We ran r2SCAN on an O atom (bonded to 3 In and 1 Ga; 3.52 Å from the defect) at interstitial H (charge -1; as H on metal; nearest metals Ga at 1.6 Å, Zn at 2.0 Å, Zn at 2.4 Å, Ga at 3.1 Å and Zn at 3.1 Å) in melt-quenched amorphous InGaZnO4 (quench rate 3 K/ps) (remark: not checked against measurements; a learned potential made the glass; usually not the lowest form at this charge; without the cell's charged background, about 0.2 eV higher per unit of positive charge; with the core hole its sign may differ) and found that its initial-state O 1s core-level binding energy shift relative to the O average in the defect-free film is 0.51 eV and its initial-state O 1s core-level shift (CLS) from the same atom's binding energy in the pristine structure is 0.09 eV.